Computed values

reaction Ir(EtCp)(cod)* → Ir(cod)* + (EtCp)* on Ir(111) precovered with 5.6 CO per nm², 1.61 nm² cell, cod: 1,5-cyclooctadiene
functional: r2SCAN+rVV10//rev-vdW-DF2
remark: the same calculation in rev-vdW-DF2 missed its lab check on clean surfaces' barriers; the barrier may be too high, as the path starts above the reactants' lowest state; DFT didn't follow the whole path
activation energy (E$_{a}$) relative to the adsorbed reactant state: 1.25 eV

bare bixbyite In2O3(111), etch step CH2F2(g) → CH2F (on 1 O) + F (on 2 In) (CH2F2 breaking its C-F bond), 1.78 nm² cell
functional: transition-state theory on rev-vdW-DF2//r2SCAN+rVV10
remark: not checked against measurements
base-10 logarithm of the reaction rate in s⁻¹ per unoccupied site, starting from the gaseous reactant at 1 Torr and 25 °C: -15.4
base-10 logarithm of the reaction rate in s⁻¹ per unoccupied site, starting from the gaseous reactant at 1 Torr and 250 °C: -7.8
base-10 logarithm of the reaction rate in s⁻¹ per unoccupied site, starting from the gaseous reactant at 1 Torr and 600 °C: -3.6
log10 k (k in s⁻¹, reaction from the adsorbed state, 25 °C): -13.1
log10 k (k in s⁻¹, reaction from the adsorbed state, 250 °C): -1.9
log10 k (k in s⁻¹, reaction from the adsorbed state, 600 °C): 4.0

alpha-aluminum(III) oxide in #167, iridium incorporated on the aluminum sublattice (Ir$_{Al}$), charge +2, spin 1, about C1 symmetry, nucleus: Ir with 6 O at 1.87 to 1.98 Å, part of the defect and with the most spin
functional: DD-PBE0 on HSE06 geometries
remark: transition-metal guests' couplings missed their lab check; much of the isotropic part may be the PAW potential's error; the PAW potential made test molecules' isotropic parts too large; the orbital term is left out, and may be large; the isotropic part lacks core polarization
isotropic ¹⁹³Ir hyperfine coupling a: -92.3 MHz

Al substituting for Si at the coincidence interface of Si-terminated NiSi2(111) with O-terminated α-quartz SiO2(0001), substituting for Si 3.6 Å from the interface plane, one solute atom per 0.88 nm², matched at 7:4 surface cells, rotated by 19.1°, SiO2 strained by 2.4% and 2.4%
functional: DFT-r2SCAN
remark: not checked against measurements; an idealized interface, with no sites tried inside the SiO2; the partner has distorted
segregation energy E$_{seg}$ (zero: solute substituting in bulk NiSi$_{2}$, negative: bound): 0.41 eV

an intermediate of the gas-phase ligand exchange MoO2Br2 + TiCl4 → MoO2BrCl + TiBrCl3, singlet, whose only reacting bonds are the old Mo-Br and the new Mo-Cl, off the path
functional: ωB97X-D3(BJ)
Ti–Br separation for the bond created by the reaction: 3.69 Å
Mayer bond order (MBO) of the Ti–Br bond created during the reaction: 0.00

gallium zinc oxide (amorphous, 1 Ga per 1 Zn), Zn atom (bonded to 4 O at 1.94 to 2.05 Å), quenched structure 8, no defects
functional: DFT-r2SCAN
remark: such values missed their lab check; a learned potential made the glass
⁶⁷Zn C_Q: 19.0 MHz
η$_{Q}$: 0.87

amorphous HfO$_{2}$ with 6.7 OH per nm², then with OH replaced by F at 6.7 per nm², recoil ejection of HfF4 from the surface, HfF$_{4}$ incl. shared ligands, outward surface-normal kick, 2 Hf-O, 3 F-Hf surface bonds, Hf 1.90 Å below the top atom, 1.19 nm² cell, 0 K
functional: PBEsol on r2SCAN geometries
remark: not checked against measurements; a learned potential made the glass
ΔE for removal of neutral HfF$_{4}$ to infinity (all atoms frozen): 12.18 eV

clean (0001) surface of titanium, C atom (in C4H10NSi; bonded to 3 H and N; one of 2 alike) of reacted SiMe2(NMe2)2 (split into C4H10NSi (on Ti), 2 × H (on Ti) and C2H6N (on Ti)), at a coverage of 0.84/nm²
functional: RPBE ΔSCF on r2SCAN+rVV10 geometries
remark: its lab check passed, but had no case like this; other products may be lower; the hole is probably overscreened in this small cell; a charge-transfer final state, so the main line may lie higher
C 1s BE (vs. E$_{F}$, one-point calibration to experiment): 286.06 eV

bare m-ZrO$_{2}$(-111) surface, reaction Zr(dmae)* + Hdmae(g) → Zr(dmae)2* + H* (on O) (dmae = 2-dimethylaminoethoxide) at a top Zr atom (originally bonded to 6 O), 1.33 nm² surface cell
functional: r2SCAN+rVV10
remark: not checked against measurements; a state may be metastable; crowded by its periodic images
energy of reaction for ligand uptake: -1.74 eV

cubic Y2O3 in Ia-3, Bi on Y's site, charge -1, spin 1/2, on the Y site with 6 O at a mean 2.28 Å, about C3 symmetry, nucleus: Bi with 6 O at 2.37 to 2.61 Å, part of the defect and with the most spin
functional: r2SCAN on HSE06 geometries
remark: this charge is never the stable one; the isotropic part lacks core polarization
isotropic ²⁰⁹Bi hyperfine coupling a: -1867 MHz
anisotropic ²⁰⁹Bi hyperfine constant b (A∥ = a + 2b): 610 MHz

gaseous GeMe2(OH)2, name: dihydroxydimethylgermane
functional: binary-encounter-Bethe (BEB) theory on G0W0 levels//ωB97X-D3(BJ)
remark: not checked against measurements
total cross section for ionization by electron impact at 100 eV: 13.2 Å²
total cross section for ionization by electron impact at 200 eV: 10.7 Å²
total cross section for ionization by electron impact at 500 eV: 6.36 Å²
total cross section for ionization by electron impact at 1000 eV: 3.87 Å²

substitutional Li on the Ta site in amorphous TaC, sample mean, one value per site
functional: RPBE on r2SCAN geometries
remark: not checked against measurements; a learned potential made the glass; other atoms move most in some hops; some hops don't start from their lowest state; only 2 sites gave a value; sites were chosen for an easy hop of the host's atom
vacancy exchange barrier with a neighboring Ta vacancy: 0.14 eV
excess activation energy of vacancy-mediated hopping over Ta's own (hop barrier difference less vacancy binding): -1.15 eV